We ran HSE on the (010) surface plane of monoclinic YAgSnTe3 (P2_1/m) (film thickness 8.5 Å) and found that its surface energy σ is 0.31 J/m2.

We ran LDA on the (001) surface plane of cubic PdIn (P2_13) (film thickness 10.4 Å) (remark: doubtful: it includes the strain energy of another functional's geometry) and found that its surface energy σ is 1.14 J/m2.

We ran MACE-MPA-0 (machine-learned potential) on the (100) surface of Zr3TiN4 (I4/mmm) (4.5 Å film) and found that its surface energy σ is 1.37 J/m2.

When the (0001) surface plane of trigonal La2Pd6B (P-3m1) (film thickness 10.6 Å) is calculated with GGA-PBEsol, the surface energy σ is 0.94 J/m2.

When the (110) surface plane of tetragonal ZrTi2C3 (I4/mmm) (film thickness 8.9 Å) is calculated with PET-MAD-S 1.6 (machine-learned potential), the surface energy σ is 1.82 J/m2.

We ran r²SCAN on the (010) surface plane of monoclinic Cs2BaSn2S4 (C2/m) (film thickness 6.2 Å) and found that its surface energy σ is 0.34 J/m2.

When the (110) surface plane of tetragonal HfTiAuCu (P4mm) (film thickness 11.6 Å) is calculated with MS0 (remark: doubtful: it includes the strain energy of another functional's geometry), the surface energy σ is 1.76 J/m2.

When the (11-20) surface plane of trigonal GaBNP (P3m1) (film thickness 4.8 Å) is calculated with PET-OMat-S (machine-learned potential), the surface energy σ is 1.02 J/m2.

We ran vdW-DF3-opt2 on the (001) surface plane of orthorhombic ZrPtGa2 (Pnma) (film thickness 4.9 Å) (remark: doubtful: it includes the strain energy of another functional's geometry) and found that its surface energy σ is 1.75 J/m2.

When the (001) surface plane of orthorhombic Sr3SeTe2 (Immm) (film thickness 13.8 Å) is calculated with r²SCAN, the surface energy σ is 0.61 J/m2.

When the (010) surface plane of monoclinic Zr2CoSi2 (C2/m) (film thickness 7.7 Å) is calculated with WC (remark: doubtful: it includes the strain energy of another functional's geometry), the surface energy σ is 2.69 J/m2.

We ran LDA on the (10-10) surface plane of hexagonal NiZn2Al6 (P-62m) (film thickness 11.9 Å) (remark: doubtful: it includes the strain energy of another functional's geometry) and found that its surface energy σ is 1.27 J/m2.

We ran GGA-PBEsol on the (100) surface plane of monoclinic CaFeO2Cl (C2/m) (film thickness 4.7 Å) (remark: not the ground state) and found that its surface energy σ is 0.51 J/m2.

When the (110) surface plane of tetragonal CoNi2Ga3 (P4/mmm) (film thickness 8.0 Å) is calculated with GGA-PBEsol, the surface energy σ is 1.44 J/m2.

When the (100) surface plane of tetragonal CaInAs (P4/nmm) (film thickness 12.5 Å) is calculated with r²SCAN+SOC (remark: doubtful: it includes the strain energy of another functional's geometry), the surface energy σ is 0.80 J/m2.

When the (0001) surface plane of trigonal Ni3Cu2Al (P-3m1) (film thickness 18.5 Å) is calculated with BEEF-vdW (remark: doubtful: it includes the strain energy of another functional's geometry), the surface energy σ is 1.90 J/m2.